| crystal | case | theory | remark | kB T² d ln k_des/dT for the gaseous product at 250 °C [eV] | log10 k_des (k_des in s⁻¹) for the gaseous product at 250 °C |
|---|---|---|---|---|---|
| amorphous HfO₂ with 6.7 OH/nm² | reaction OH* + OctSH → C8H17S* + H2O (OctSH = 1-octanethiol), 2.39 nm² cell, gas at 10 Pa | transition-state theory on optB88-vdW//r2SCAN+rVV10 | not checked against measurements; one patch of a glass that a learned potential made | 0.83 | 8.7 |